First-principles data

revPBE predicts that a sheet of ReSTe (remark: doubtful) has a workfunction of 3.72 eV.
PBE predicts that CoPtNi<sub>2</sub>Si<sub>4</sub> (Pm) (-1% biaxial strain in the (010) plane) has a volume per atom of 12.8 A^3/atom.
optB88-vdW gives ordered W<sub>0.25</sub>Mo<sub>0.75</sub>Se<sub>1.25</sub>Te<sub>0.75</sub> (P3m1) (remark: doubtful: the gap is so narrow that the bands may be inverted) an electron effective mass of 0.76 m0.
PBEsol predicts that ordered Ba<sub>0.5</sub>Ca<sub>0.5</sub>CrO<sub>3</sub> (P4/mmm) (spins ferromagnetic) has a volume per atom of 11.1 A^3/atom.
PBEsol predicts that BaPbTi<sub>2</sub>O<sub>6</sub> (P4mm) has a calculated E<sub>g</sub> (direct) of 2.116 eV.
PBE predicts that CaGa<sub>2</sub>P<sub>2</sub> (R-3m) has a volume per atom of 21.5 A^3/atom.
r²SCAN+rVV10 gives YPb<sub>2</sub>TaO<sub>6</sub> (Amm2) a directionally averaged hole effective mass (harmonic mean) of 0.682 m0.
r2SCAN predicts that CoNi<sub>3</sub>Ge<sub>2</sub>Si<sub>2</sub> (Pm) (+3% uniaxial strain along [010]) has a near-Fermi-level density of states (DOS, window half-width ≈ 0.2 eV) of 0.285 states/eV per atom.